Calculated properties

We ran r²SCAN+rVV10 on the reaction Hf-O-H* + Hf(NMe2)4 → Hf-O-Hf(NMe2)3* + HNMe2 (next cycle's ligand exchange; following O-H* + HfCl4 → O-HfCl3* + HCl and then O-HfCl3* + H2O → O-HfCl2(OH)* + HCl and then O-HfCl2(OH)* + H2O → O-HfCl(OH)2* + HCl and then O-HfCl(OH)2* + H2O → O-Hf(OH)3* + HCl; the grafted Hf is bonded to one O and one OH of the surface) on SiO₂(101) surface (α-cristobalite) bearing 4.9 OH/nm² as single silanols (1.63 nm² cell) (remark: this method missed its lab check on barriers; a lower path may exist; other bonds change too) and found that its activation barrier (from the adsorbed state) is 0.22 eV, its transition-state energy (relative to the separated reactants) is -1.95 eV, its reverse barrier (from the adsorbed products) is 1.07 eV and its overall barrier (largest rise from any state to a later one, desorption included) is 1.43 eV.
When the reaction Si-H* + ZrCl4 → Si-ZrCl3* + HCl (ligand exchange on a hydrogen-ended surface) on H-passivated Si(100)-(2×1), each dimer atom bonded to one H (1.18 nm² cell) is calculated with HSE06-D3(BJ)//r²SCAN+rVV10 (remark: not checked against measurements), the activation barrier (from the adsorbed state) is 1.57 eV, the transition-state energy (relative to the separated reactants) is 0.87 eV, the reverse barrier (from the adsorbed products) is 0.21 eV and the overall barrier (largest rise from any state to a later one, desorption included) is 1.78 eV.
When the reaction Cl* + H* → HCl(g) (recombinative desorption; both atoms leave one Ge atom) with both atoms from the first of two neighbouring top atoms that aren't dimerised (GeH-Cl and GeH-H) on otherwise H-covered Ge(001)-(2×1) with an in-plane strain of −1.5% (2.48 nm² cell) is calculated with ωB97M-V//r²SCAN+rVV10 (remark: r2SCAN+rVV10 missed its lab check on barriers), the activation barrier is 2.19 eV and the reverse barrier (from the adsorbed products) is 0.75 eV.
When the reaction Si3H8(g) → SiH(SiH3)2* + H* (dissociative adsorption) at the two atoms of one dimer (bare Ge and bare Ge) on otherwise H-covered Si(001)-2×1 (2.36 nm² cell) is calculated with r²SCAN+rVV10 (remark: this method missed its lab check on barriers), the activation barrier (from the adsorbed state) is 0.44 eV, the transition-state energy (relative to the separated reactants) is -0.09 eV, the reverse barrier is 2.02 eV and the overall barrier (largest rise from any state to a later one) is 0.44 eV.
We ran HSE06-D3(BJ)//r²SCAN+rVV10 on the reaction N-H* + SnCl4 → N-SnCl3* + HCl on amorphous Si₃N₄ with surface densities of 4.3 NH₂ and 4.3 NH per nm² (1.16 nm² cell) (remark: r2SCAN+rVV10 missed its lab check on barriers; its edge-sharing tetrahedra may be unusually reactive; one patch of a glass that a learned potential made; the saddle may be that of another motion; the slab has a lower form) and found that its activation barrier (from the adsorbed state) is 0.73 eV, its transition-state energy (relative to the separated reactants) is -0.98 eV and its largest barrier from a minimum on the path itself is 0.93 eV.
We ran ωB97M-V//r²SCAN+rVV10 on the etch step CH3F(g) → CH3 (on 1 O) + F (on 2 Hf) (CH3F breaking its C-F bond) on unmodified (001) face of monoclinic-phase HfO₂ (1.06 nm² cell) (remark: not checked against measurements; the surface is metastable, as it has a lower form) and found that its activation barrier (from the adsorbed state) is 1.37 eV, its transition-state energy (relative to the separated reactants) is 0.42 eV and its reverse barrier is 3.23 eV.
When the reaction Ta(NMe2)5 → Ta(NMe2)4* + NMe2* (dissociative adsorption) on bare amorphous InGaZnO4 (1.16 nm² cell) is calculated with r²SCAN+rVV10 (remark: this method missed its lab check on barriers; one patch of a glass that a learned potential made; other bonds change too), the activation barrier (from the adsorbed state) is 0.59 eV, the transition-state energy (relative to the separated reactants) is -2.35 eV, the reverse barrier is 1.45 eV and the overall barrier (largest rise from any state to a later one) is 0.59 eV.